Calculated properties

When SbCl3 on α-cristobalite SiO2(101) with 4.9 single silanols per nm² (coverage 0.61 per nm², intact) is calculated with rev-vdW-DF2//r2SCAN+rVV10 (remark: the same calculation in r2SCAN+rVV10 missed its lab check), the adsorption energy (negative if bound) is -0.60 eV.